Calculated properties

According to Hartree-Fock, RbNaPo (space group P4/nmm) has an onset of strong absorption (10 per μm) of 7.174 eV, a reflectance at 589 nm of 6.919 %, a refractive index at 589 nm of 1.714, an extinction coefficient at 589 nm of 0.000, a refractive index at 193 nm of 2.037 and an extinction coefficient at 193 nm of 0.000.

According to DFT (PBEsol), GeSiO$_3$ (space group Pm$\bar{3}$m) has an onset of strong absorption (10 per μm) of 3.424 eV, a reflectance at 589 nm of 23.63 %, a refractive index at 589 nm of 2.892, an extinction coefficient at 589 nm of 0.000, a refractive index at 193 nm of 1.887 and an extinction coefficient at 193 nm of 1.663.

According to r2SCAN0, double perovskite Sr$_2$AlTaO$_6$ (space group Fm$\bar{3}$m) (+1.5% biaxial strain in (110), no Poisson relaxation) has an onset of strong absorption (10 per μm) of 6.815 eV, a reflectance at 589 nm of 9.951 %, a refractive index at 589 nm of 1.922, an extinction coefficient at 589 nm of 0.000, a refractive index at 193 nm of 2.447 and an extinction coefficient at 193 nm of 0.025.

In experiments on unstrained Al4CO4 (orthorhombic), the refractive index is 2.01 (at 589 nm, greatest principal value). At the v2-sregTM level, Al$_4$CO$_4$ (space group Cmc2$_1$) (uniaxial [100] strain of -1%) shows an onset of strong absorption (10 per μm) of 5.219 eV, a reflectance at 589 nm of 9.255 %, a refractive index at 589 nm of 1.875, an extinction coefficient at 589 nm of 0.000, a refractive index at 193 nm of 2.457 and an extinction coefficient at 193 nm of 0.764.

According to HISS, K3Ag3SbAs (space group R3m) (at 4.5 GPa) has an onset of strong absorption (10 per μm) of 2.277 eV, a reflectance at 589 nm of 31.86 %, a refractive index at 589 nm of 3.559, an extinction coefficient at 589 nm of 0.328, a refractive index at 193 nm of 1.342 and an extinction coefficient at 193 nm of 1.547.

According to hybrid DFT (HSE06), MgTe (space group Fm-3m) (+1% uniaxial strain along [001]) has an onset of strong absorption (10 per μm) of 3.141 eV, a reflectance at 589 nm of 25.14 %, a refractive index at 589 nm of 3.011, an extinction coefficient at 589 nm of 0.000, a refractive index at 193 nm of 2.003 and an extinction coefficient at 193 nm of 2.709.

At the DFT (r2SCAN) level, K$_2$Au$_2$TiTe$_4$ (space group C222) shows an onset of strong absorption (10 per μm) of 1.381 eV, a reflectance at 589 nm of 37.56 %, a refractive index at 589 nm of 2.834, an extinction coefficient at 589 nm of 1.859, a refractive index at 193 nm of 1.823 and an extinction coefficient at 193 nm of 1.720.

According to hybrid DFT (HSE06), Cd$_4$Hf$_3$SnO$_{12}$ (space group P$\bar{1}$) (uniaxial [001] strain of +1.5%) has an onset of strong absorption (10 per μm) of 4.927 eV, a reflectance at 589 nm of 11.96 %, a refractive index at 589 nm of 2.057, an extinction coefficient at 589 nm of 0.000, a refractive index at 193 nm of 2.546 and an extinction coefficient at 193 nm of 0.454.

According to r2SCANh, IrAsTe (space group Pca2$_1$) has an onset of strong absorption (10 per μm) of 2.439 eV, a reflectance at 589 nm of 41.79 %, a refractive index at 589 nm of 4.656, an extinction coefficient at 589 nm of 0.064, a refractive index at 193 nm of 2.006 and an extinction coefficient at 193 nm of 2.802.

At the DFT (r2SCAN) level, La4TiZrO10 (space group Amm2) shows an onset of strong absorption (10 per μm) of 3.854 eV, a reflectance at 589 nm of 12.84 %, a refractive index at 589 nm of 2.116, an extinction coefficient at 589 nm of 0.000, a refractive index at 193 nm of 2.320 and an extinction coefficient at 193 nm of 1.142.

At the GAM level, Zn$_2$Cd$_2$S$_2$SeTe (space group Ama2) shows an onset of strong absorption (10 per μm) of 2.504 eV, a reflectance at 589 nm of 24.39 %, a refractive index at 589 nm of 2.922, an extinction coefficient at 589 nm of 0.277, a refractive index at 193 nm of 1.936 and an extinction coefficient at 193 nm of 1.757.

According to rev-vdW-DF2, PbS$_2$O$_8$ (space group C2/m) has an onset of strong absorption (10 per μm) of 1.442 eV, a reflectance at 589 nm of 33.73 %, a refractive index at 589 nm of 0.792, an extinction coefficient at 589 nm of 1.253, a refractive index at 193 nm of 1.548 and an extinction coefficient at 193 nm of 0.328.

According to B1WC, Mg$_2$ZnCdO$_4$ (space group C2/m) has an onset of strong absorption (10 per μm) of 4.383 eV, a reflectance at 589 nm of 10.02 %, a refractive index at 589 nm of 1.926, an extinction coefficient at 589 nm of 0.000, a refractive index at 193 nm of 2.116 and an extinction coefficient at 193 nm of 0.491.

At the rVV10 level, C$_6$H$_4$N$_2$O$_4$ (space group P2$_1$/c) shows an onset of strong absorption (10 per μm) of 2.442 eV, a reflectance at 589 nm of 17.21 %, a refractive index at 589 nm of 2.418, an extinction coefficient at 589 nm of 0.011, a refractive index at 193 nm of 0.943 and an extinction coefficient at 193 nm of 0.322.

At the PBE0-1/3 level, CaSnC$_2$O$_6$ (space group R$\bar{3}$) shows an onset of strong absorption (10 per μm) of 6.252 eV, a reflectance at 589 nm of 7.518 %, a refractive index at 589 nm of 1.756, an extinction coefficient at 589 nm of 0.000, a refractive index at 193 nm of 2.797 and an extinction coefficient at 193 nm of 0.664.

Measurements on unstrained PbZrO3 (Pbam) find a refractive index of 2.18 (at 589 nm, middle principal value). At the DFT (PBEsol) level, PbZrO3 (space group R-3c) (+3% shear strain between [1-100] and [0001]) shows an onset of strong absorption (10 per μm) of 3.364 eV, a reflectance at 589 nm of 22.88 %, a refractive index at 589 nm of 2.833, an extinction coefficient at 589 nm of 0.000, a refractive index at 193 nm of 2.413 and an extinction coefficient at 193 nm of 2.300.

When Sb2S3 (Pnma) is measured, the refractive index is 3.308 (at 1550 nm, crystalline state, ellipsometry). According to hybrid DFT (HSE06), Sb$_2$S$_3$ (space group Fddd) has an onset of strong absorption (10 per μm) of 1.218 eV, a reflectance at 589 nm of 35.97 %, a refractive index at 589 nm of 3.558, an extinction coefficient at 589 nm of 1.206, a refractive index at 193 nm of 1.010 and an extinction coefficient at 193 nm of 2.011.

Measurements on unstrained HfO2 (phase not stated) find a refractive index of 1.95 (infrared). According to GW (G₀W₀@HSE06), cotunnite HfO2 (space group Pnma) (+2% uniaxial strain along [010], other dimensions held) has an onset of strong absorption (10 per μm) of 6.801 eV, a reflectance at 589 nm of 13.99 %, a refractive index at 589 nm of 2.195, an extinction coefficient at 589 nm of 0.000, a refractive index at 193 nm of 2.770 and an extinction coefficient at 193 nm of 0.043.

At the HSE12s level, BaSeF6 (space group C2) (on the lattice of BaSF6) shows an onset of strong absorption (10 per μm) of 6.422 eV, a reflectance at 589 nm of 6.066 %, a refractive index at 589 nm of 1.653, an extinction coefficient at 589 nm of 0.000, a refractive index at 193 nm of 2.501 and an extinction coefficient at 193 nm of 0.127.

At the DD-RSH-CAM level, BaAs$_2$Nb$_2$O$_9$ (space group I4/mmm) shows an onset of strong absorption (10 per μm) of 4.453 eV, a reflectance at 589 nm of 17.12 %, a refractive index at 589 nm of 2.411, an extinction coefficient at 589 nm of 0.000, a refractive index at 193 nm of 2.601 and an extinction coefficient at 193 nm of 1.542.

According to DFT (PBEsol), Y2SiCrO8 (space group #82) has an onset of strong absorption (10 per μm) of 2.030 eV, a reflectance at 589 nm of 22.86 %, a refractive index at 589 nm of 2.709, an extinction coefficient at 589 nm of 0.540, a refractive index at 193 nm of 2.390 and an extinction coefficient at 193 nm of 0.853.

Measurements on PbS (Fm-3m) at ambient pressure find a refractive index of 3.9 (at 589 nm). According to r2SCAN+rVV10, PbS (space group Cmcm) (pressurized to 4 GPa) has an onset of strong absorption (10 per μm) of 1.961 eV, a reflectance at 589 nm of 44.70 %, a refractive index at 589 nm of 4.907, a refractive index at 193 nm of 1.267 and an extinction coefficient at 193 nm of 2.123.

At the DFT (r2SCAN) level, Ba$_2$Ca$_4$TiO$_8$ (space group I4/mmm) (at the lattice parameters of Ba$_2$Sr$_4$TiO$_8$) shows an onset of strong absorption (10 per μm) of 3.736 eV, a reflectance at 589 nm of 11.80 %, a refractive index at 589 nm of 2.046, an extinction coefficient at 589 nm of 0.000, a refractive index at 193 nm of 2.079 and an extinction coefficient at 193 nm of 0.901.

When unstrained SiC (α, 6H, P63mc) is measured, the refractive index is 2.67. At the DFT (PBEsol) level, 6H-SiC (sheared by +0.75% between the [1$\bar{1}$00] and [11$\bar{2}$0] axes) shows an onset of strong absorption (10 per μm) of 4.457 eV, a reflectance at 589 nm of 22.95 %, a refractive index at 589 nm of 2.840, an extinction coefficient at 589 nm of 0.000, a refractive index at 193 nm of 3.848 and an extinction coefficient at 193 nm of 1.972.

In the lab, As2S3 (amorphous) at ambient pressure shows a refractive index of 2.41 (infrared glass). At the HSEsol level, anorpiment (As2S3) (space group P-1) (at 0.5 GPa) shows an onset of strong absorption (10 per μm) of 3.202 eV, a reflectance at 589 nm of 22.74 %, a refractive index at 589 nm of 2.823, an extinction coefficient at 589 nm of 0.000, a refractive index at 193 nm of 2.311 and an extinction coefficient at 193 nm of 1.990.

As measured, unstrained CaZrO3 (orthorhombic perovskite, Pnma) has a refractive index of 2.05 (at 589 nm, least principal value). At the CAM-B3LYP level, orthorhombic CaZrO$_3$ (+1.6% axial strain along [010] at fixed cross-section) shows an onset of strong absorption (10 per μm) of 9.076 eV, a reflectance at 589 nm of 8.216 %, a refractive index at 589 nm of 1.804, an extinction coefficient at 589 nm of 0.000, a refractive index at 193 nm of 1.981 and an extinction coefficient at 193 nm of 0.000.

At the hybrid DFT (HSE06) level, Li2SiSe3 (space group Cmc21) shows an onset of strong absorption (10 per μm) of 3.987 eV, a reflectance at 589 nm of 15.17 %, a refractive index at 589 nm of 2.276, an extinction coefficient at 589 nm of 0.000, a refractive index at 193 nm of 2.725 and an extinction coefficient at 193 nm of 1.128.

According to mBJ, LiNbCoAl (space group F-43m) has an onset of strong absorption (10 per μm) of 1.169 eV, a reflectance at 589 nm of 69.90 %, a refractive index at 589 nm of 5.332, an extinction coefficient at 589 nm of 5.547, a refractive index at 193 nm of 1.653 and an extinction coefficient at 193 nm of 2.515.

According to hybrid DFT (HSE06), CaLa$_2$HfO$_6$ (space group R$\bar{3}$) has an onset of strong absorption (10 per μm) of 6.638 eV, a reflectance at 589 nm of 10.59 %, a refractive index at 589 nm of 1.965, an extinction coefficient at 589 nm of 0.000, a refractive index at 193 nm of 2.607 and an extinction coefficient at 193 nm of 0.024.

In the lab, Xe (solid, Fm-3m) shows a refractive index of 1.443 (at 546.1 nm, solid at the triple point). According to HSE06+D3, Xe (space group Im$\bar{3}$m) has an onset of strong absorption (10 per μm) of 7.993 eV, a reflectance at 589 nm of 3.276 %, a refractive index at 589 nm of 1.442, an extinction coefficient at 589 nm of 0.000, a refractive index at 193 nm of 1.609 and an extinction coefficient at 193 nm of 0.000.

According to DFT (PBEsol), AgGaSO (space group P1) (P1 ordering, 60% unlike pairs) (remark: doubtful: a label or description may not fit the structure that was computed) has an onset of strong absorption (10 per μm) of 2.477 eV, a reflectance at 589 nm of 23.42 %, a refractive index at 589 nm of 2.855, an extinction coefficient at 589 nm of 0.225, a refractive index at 193 nm of 2.212 and an extinction coefficient at 193 nm of 1.520.

At the revPBE0 level, NiN$_4$H$_6$O$_4$ (space group C2/m) (pressurized to 2 GPa) shows an onset of strong absorption (10 per μm) of 5.041 eV, a reflectance at 589 nm of 8.460 %, a refractive index at 589 nm of 1.820, an extinction coefficient at 589 nm of 0.000, a refractive index at 193 nm of 1.971 and an extinction coefficient at 193 nm of 1.044.